Formula	Symmetry	System	Functional	Calculated E_gap [eV]
orthorhombic KCN	Pmmn	-	M06-HF	13.41
tetragonal Sc3Pd2Ni	P4/mmm	uniaxial strain ∥ [110]: -3%	OFR2	0.00
monoclinic Li3Tl2Br5	C2/m	-	hybrid DFT (HSE06)	4.00
tetragonal MgCoGe	P4/nmm	under biaxial strain of +0.75% in the (001) plane	HISS	0.00